Computed values

formula & system & theory & remark & result \\
\hline
bcc W symmetric tilt GB (Σ = 33, boundary plane (714), rotation axis [11$\bar{2}$]) & - & DFT (r2SCAN) & - & largest interstitial void radius, measured to the nearest nucleus 2.21 Å \\
the Σ3 (111)[1-10] symmetric tilt grain boundary in bcc Nb & - & DFT (r2SCAN) & a lower structure of the clean boundary exists & largest interstitial void radius, measured to the nearest nucleus 2.14 Å \\
Σ3 (111)[1-10] symmetric tilt grain boundary in CsCl-type RuAl & - & DFT (r2SCAN) & - & largest interstitial void radius, measured to the nearest nucleus 2.08 Å \\
the asymmetric 49.1° tilt grain boundary about [111], (0 1 -1)/(-4 5 -1) in fcc Ir & - & DFT (r2SCAN) & - & largest interstitial void radius (void center to nearest nucleus) 2.20 Å \\
symmetrical Σ83 tilt boundary in f.c.c. silver with boundary plane (119) and misorientation axis [1$\bar{1}$0] & - & DFT (r2SCAN) & a lower structure may exist; may depend on the cell's size & largest interstitial void radius, measured to the nearest nucleus 2.21 Å \\
the (331) twin boundary in C54 TiSi2 & with a the shortest axis and c the longest & DFT (r2SCAN) & - & largest interstitial void radius, measured to the nearest nucleus 1.87 Å \\